We ran DFT (PBEsol) on TaMoCo6 [P-6m2] and found that its DOS within ~0.2 eV of EF is 0.981 states/eV per atom.
We ran rev-vdW-DF2 on TiPt2Se6 [C2/m] and found that its DOS within ~0.2 eV of EF is 0.253 states/eV per atom.